## pseudomorphic iron on a bare TaC (100) surface, 3 ML
r²SCAN+rVV10 results
work function: 4.04 eV
shortest distance from the first layer to substrate C: 1.91 Å
Bader charge per atom of the first layer: 0.10 e
magnitude of the top layer's Hirshfeld spin moment per atom: 3.19 μB
top layer's d-band centre relative to the Fermi level: -1.25 eV

## cyclopentadienyl adsorbates on tungsten (110), A = 1.78 nm²
rev-vdW-DF2 results
work function (2.2 per nm²): 3.62 eV
mean Bader charge per adsorbate (2.2 per nm²): -1.16 e
work function (2.8 per nm²): 3.55 eV
mean Bader charge per adsorbate (2.8 per nm²): -1.22 e
work function (3.4 per nm²): 3.50 eV
mean Bader charge per adsorbate (3.4 per nm²): -1.21 e

## initially unpassivated nickel (100) surface with hydrogen adsorbed to an areal density of 8.3 atoms/nm², cell area 0.96 nm²
rev-vdW-DF2//r²SCAN+rVV10 results
remark: its electronic state is in doubt; r2SCAN+rVV10 missed its lab check on level shifts
work function: 5.27 eV
change in work function from the unmodified surface: 0.08 eV

## adlayer of NbCp on Si-terminated NbSi2(10-12), A = 2.05 nm²
rev-vdW-DF2 results
remark: the surface itself rearranges
work function (2.0 per nm²): 3.98 eV
mean Bader charge per adsorbate (2.0 per nm²): 0.57 e
work function (2.4 per nm²): 3.94 eV
mean Bader charge per adsorbate (2.4 per nm²): 0.56 e
work function (2.9 per nm²): 3.92 eV
mean Bader charge per adsorbate (2.9 per nm²): 0.53 e

## gold (Au) (Fm$\bar{3}$m), free-standing 0.44 nm thick (110) film, thickness of 3 atomic planes
RPBE on rescaled r²SCAN geometries results
remark: this method missed its lab check on elements' work functions
work function: 4.98 eV

## NiSi (Pnma), free-standing 1.17 nm thick (010) film, 7 atomic layers, with 3.5 N atoms/nm² adsorbed in an ordered layer on the top face
r²SCAN results
remark: this method missed its lab check on elements' work functions
work function (mean of the top and bottom faces): 4.74 eV

## initially unpassivated aluminum (110) surface with bromine adsorbed to an areal density of 6.7 atoms/nm², cell area 0.90 nm²
r²SCAN+rVV10 results
remark: this method missed its lab check on level shifts
work function: 5.01 eV
change in work function from the unmodified surface: 0.83 eV

## an adlayer of N(CH3)2 on Al-terminated θ-CuAl2(001), 1.46 nm² cell
rev-vdW-DF2 results
remark: the surface itself rearranges; at best metastable in rev-vdW-DF2; may be far too high, as forms that rebuild the surface were set aside
work function (6.2 per nm²): 2.86 eV

## SiF* on Ir(111), A = 1.03 nm²
rev-vdW-DF2 results
remark: at best metastable in rev-vdW-DF2; lies above a mixture of thinner and denser layers in rev-vdW-DF2
work function (13.6 per nm²): 6.15 eV
mean Bader charge per adsorbate (13.6 per nm²): 0.80 e

## silver (Ag) (Fm$\bar{3}$m), free-standing 0.41 nm thick (100) film, thickness of 2 atomic planes
PBEsol on rescaled r²SCAN geometries results
remark: this method missed its lab check on elements' work functions
work function: 4.60 eV

## atomic bromine overlayer on the silicon-terminated (021) face of C49-TiSi$_{2}$ (unit cell with a < c < b), A = 1.36 nm²
rev-vdW-DF2 results
remark: the surface itself rearranges
work function (8.8 per nm²): 5.34 eV
mean Bader charge per adsorbate (8.8 per nm²): -0.58 e
work function (9.6 per nm²): 5.30 eV
mean Bader charge per adsorbate (9.6 per nm²): -0.58 e

## pseudomorphic Ta/Ti(0001), coverage of 1 monolayer
r²SCAN+rVV10 results
remark: the slab's magnetism may be an artefact
work function: 5.14 eV
shortest distance from the first layer to substrate Ti: 2.73 Å
magnitude of the top layer's Hirshfeld spin moment per atom: 0.00 μB
top layer's d-band centre relative to the Fermi level: 1.23 eV

## scandium trialuminide (Al$_{3}$Sc) (Pm$\bar{3}$m), free-standing 1.89 nm thick (111) film, 8 layers of atoms, upper face decorated with ordered fluorine adatoms at an areal density of 3.5 nm⁻²
PBEsol on rescaled r²SCAN geometries results
remark: this method missed its lab check on elements' work functions
work function (mean of the top and bottom faces): 4.36 eV

## adlayer of acac on Ru(10$\bar{1}$5), 1.35 nm² cell, acac: acetylacetonate
rev-vdW-DF2 results
remark: lies above a mixture of thinner and denser layers in rev-vdW-DF2
work function (3.7 per nm²): 3.02 eV
mean Bader charge per adsorbate (3.7 per nm²): -0.69 e

## CN adlayer on the Co/Si-terminated CoSi$_{2}$(110) surface, A = 1.21 nm²
rev-vdW-DF2 results
work function (10.7 per nm²): 7.89 eV
mean Bader charge per adsorbate (10.7 per nm²): -0.87 e
work function (11.5 per nm²): 8.30 eV
mean Bader charge per adsorbate (11.5 per nm²): -0.82 e
work function (13.2 per nm²): 8.82 eV
mean Bader charge per adsorbate (13.2 per nm²): -0.76 e

## cobalt aluminide (CoAl) (Pm$\bar{3}$m), free-standing 0.96 nm diameter [100] nanowire, 18 atoms per unit cell, composition Al$_{9}$Co$_{9}$
RPBE on rescaled PBEsol geometries results
remark: this method missed its lab check on elements' work functions
work function: 4.20 eV